{"compound": "CsLiO", "space_group": "Cmce, #64", "method": "DFT-HSE06", "calculated electronic band gap [eV]": 3.80}
{"compound": "RaAl2As2O7", "space_group": "R32, #155", "method": "DFT-HSE06", "calculated electronic band gap [eV]": 5.74}
{"compound": "Tl2Np2TiS6", "space_group": "C2/m, #12", "method": "DFT-HSE06", "calculated electronic band gap [eV]": 0.66}
{"compound": "brownmillerite-type Ca2MnFeO5", "method": "DFT-HSE06", "calculated electronic band gap [eV]": 2.79}
{"compound": "YPaGe2O8", "space_group": "I-4m2, #119", "method": "DFT-HSE06", "calculated electronic band gap [eV]": 5.01}
{"compound": "Cs3RbTl2F6", "space_group": "C2/m, #12", "method": "DFT-HSE06", "calculated electronic band gap [eV]": 5.11}
{"compound": "Sr4Hf3O10", "space_group": "Cmce", "method": "DFT-HSE06", "calculated electronic band gap [eV]": 5.76}
{"compound": "Mg2Si", "space_group": "P4/nmm, #129", "measured": "Mg2Si (Fm-3m): band gap 0.8 eV (approximate value)", "method": "DFT-HSE06", "calculated electronic band gap [eV]": 0.00}